GaS (gallium(II) sulfide), 2D sheet, two monolayers stacked with a 180° twist, sulfur over hollow sites by HSE06@PBE -> E_vac − E_CBM 3.5 eV
InSScTe2, 2D sheet by PBE+D2 (remark: doubtful) -> E_vac − E_CBM 4.6 eV
InGaTe2, sheet, two layers, turned 180°, Te over a hollow by PBEsol+D3(BJ) (remark: doubtful) -> E_vac − E_CBM 3.9 eV
ordered In0.5Ga0.5S, 2D sheet by PBE+D3(BJ) (remark: doubtful) -> E_vac − E_CBM 4.2 eV
BiGe2SbSe5, 2D sheet, 2L, θ = 180°, Se atop Sb by rev-vdW-DF2 (remark: doubtful) -> E_vac − E_CBM 4.9 eV
Bi2Se3 (bismuth(III) selenide), 2D sheet, two monolayers in the same orientation, selenium above selenium by DFT (LDA) -> E_vac − E_CBM 5.2 eV
ordered AlSe0.5S0.5, 2D sheet, 2L, θ = 180°, Se atop S by revPBE+D3(BJ) (remark: doubtful) -> E_vac − E_CBM 4.1 eV
ordered In0.5Ga0.5S0.5Te0.5, 2D sheet by PBE+D3(BJ) (remark: doubtful) -> E_vac − E_CBM 3.7 eV